First-principles data

| Crystal | Space group | Theory | Result |
|---|---|---|---|
| ZrAgCsF6 | P312, no. 149 | r2SCANh | theoretical largest energy gap near the Fermi level 4.975 eV; theoretical highest occupied to lowest unoccupied eigenvalue gap 4.975 eV |
| AlCrSe3 | Cmc2_1, no. 36 | MS-B86bl | magnetization M 0.60 μB/atom |